Sn₂NiCu₂Ag₃ in #160 by LAK (remark: doubtful: it includes the strain energy of another functional's geometry) => E_form 0.30 eV/atom
In₃RbSe₂ in #191 by DFT (PBE) => E_form -0.33 eV/atom
Co₂Sc₃Ge₂Si in #63 by DFT (PBE) => E_form -0.74 eV/atom
W₂ZrTa in #10 by DFT (PBEsol) => E_form 0.10 eV/atom
WMo3Te8 in P-6m2 by rev-vdW-DF2 => E_form -0.21 eV/atom
Zr4W3N7 in C2/m by DFT (PBEsol) => E_form -1.16 eV/atom
Pb₃PtSe₃Te in #123 by DFT (r2SCAN) => E_form -0.29 eV/atom
NbTaNa₂O₆ in #148 by TPSS (remark: doubtful: it includes the strain energy of another functional's geometry) => E_form -2.52 eV/atom
NbHfC₂ in #227 by DFT (r2SCAN) (remark: doubtful: it includes the strain energy of another functional's geometry) => E_form -0.96 eV/atom
In2AlN2As in P3m1 by PBE+D4 => E_form -0.14 eV/atom
rock-salt ZrS by DFT-LDA (remark: doubtful: it includes the strain energy of another functional's geometry) => E_form -1.70 eV/atom
Sn₂Zr₃Sr₃C₂ in #115 by RPBE => E_form -0.22 eV/atom